Crystal  System  Functional  Remark  Result
amorphous GaZnO_x (Ga/Zn = 5/1)  pristine  LAK on r2SCAN geometries  such values missed their lab check; a learned potential made the glass  mean absolute C_Q(¹⁷O), avg. of 8 quenched samples 4.64 MHz; ¹⁷O NMR quadrupolar coupling C_Q (mean absolute value, minimum over 8 melt-quench models) 4.47 MHz; upper end of the range of mean ¹⁷O C_Q magnitudes across 8 quenched samples 4.90 MHz; 1σ spread of the average magnitude of the ¹⁷O nuclear quadrupole coupling constant (C_Q) over 8 quenched structures 0.16 MHz; average absolute ⁶⁷Zn quadrupole coupling constant C_Q over 8 quenched models 21.1 MHz; lowest average absolute ⁶⁷Zn quadrupole coupling constant C_Q of 8 quenched models 18.1 MHz
amorphous GaZnO_x (Ga/Zn = 1/5)  78 O atoms, quenched, defect-free, sample ID 4  HSE06 on r2SCAN geometries  such values missed their lab check; a learned potential made the glass  ¹⁷O C_Q magnitude averaged over all sites 3.15 MHz; mean absolute ¹⁷O quadrupolar coupling constant C_Q over the 25 sites coordinated by 3 metal atoms 4.64 MHz; mean absolute ¹⁷O quadrupolar coupling constant C_Q over the 53 sites coordinated by 4 metal atoms 2.44 MHz
amorphous Ga-Zn oxide (Ga:Zn = 2:1)  96 O atoms, defect-free, quenched sample 8  HSE06 on r2SCAN geometries  such values missed their lab check; a learned potential made the glass  ¹⁷O C_Q magnitude averaged over all sites 5.01 MHz; mean absolute ¹⁷O quadrupolar coupling constant C_Q over the 87 sites coordinated by 3 metal atoms 5.23 MHz; mean absolute ¹⁷O quadrupolar coupling constant C_Q over the 7 sites coordinated by 4 metal atoms 2.62 MHz